Calculated properties

Q: What does HSE06 give for KLiCe2Se4 (space group Cmcm)?
A: The calculated bandgap is 2.44 eV.

Task: estimate the GW (G0W0@r2SCAN) result for trigonal CaZn2P2 (space group P-3m1, #164).
Answer: calculated bandgap 1.77 eV

Q: What does HSE06 give for ZnSnF4 (space group C2/c)?
A: The calculated bandgap is 4.19 eV.

Q: What does HSE06 give for rhombohedral Rb3K3MgCl8 (space group R-3m, #166)?
A: The calculated bandgap is 6.09 eV.